Computed values

When Fe3CoB2 [Fmm2] (+1.6% biaxial strain in the (010) plane) is calculated with PBEsol, the electronic DOS in a window of about ±0.2 eV centered on the Fermi energy is 0.711 states/eV per atom, the electron spin polarization in an energy window around E$_F$ is -0.74 % and the maximum site-projected spin moment is 1.729 μ_B.

We ran PBEsol on CrVO4 [Pmn21] and found that its D$_{calc}$ is 4.461 g/cm^3, its nearest-neighbor distance averaged over all atoms is 1.869 Å, its unit-cell parameter a is 2.853 Å, its b is 9.232 Å, its unit cell dimension c is 4.718 Å and its mean bond length between the V site and its 6 nearest neighbours is 1.907 Å.

When HfZrNbN$_3$ [No. 44] (+1.6% biaxial strain in the (001) plane) is calculated with PBE, the electronic DOS in a window of about ±0.2 eV centered on the Fermi energy is 0.350 states/eV per atom, the energy relative to the unstrained structure is 8.545 meV per atom and the average in-plane normal stress (+ tensile, − compressive) is 7.643 GPa.

When SrAl$_2$SnO$_6$ [No. 121] is calculated with PBEsol, the D$_{calc}$ is 5.731 g/cm^3, the nearest-neighbor distance averaged over all atoms is 1.983 Å, the unit-cell parameter a is 5.273 Å and the unit cell dimension c is 7.426 Å.